DFT results

r2SCAN+rVV10 run on EtI adsorbed on hydroxylated monoclinic ZrO2(-111), with 4.5 bridging OH per nm², associative (non-dissociative) adsorption at 0.75 nm⁻² (remark: not checked against measurements) finished: adsorption energy (negative if bound) = -0.75 eV
r2SCAN on r2SCAN+rVV10 geometries run on TiN(111), with a full layer of O in the places of the next N, and H on one O in three, C atom (in C6H19N2Si, which has no bond to the surface; bonded to 3 H and N; C-N 1.46 Å) of reacted SiMe2(NMe2)2 (turned into C6H19N2Si (with H from the slab, with no bond to the surface)), coverage 1.08 per nm² (remark: an idealized termination; other products may be lower) finished: Q_Bader of C (ground state) = 0.30 e
rev-vdW-DF2 run on cyclo[C(CHCH2)CHCHCHCH]* + * → cyclo[C(CHCH)CHCHCHCH]* + H* over Rh(211) (remark: this method missed its lab check) finished: forward activation barrier from the adsorbed reactant = 0.75 eV
ωB97M-V//ωB97X-D3(BJ) run on gaseous SiH2(AsH3), name: (arsine)dihydridosilicon finished: ΔE for cation relaxation from the neutral equilibrium structure to a rearranged structure = -1.00 eV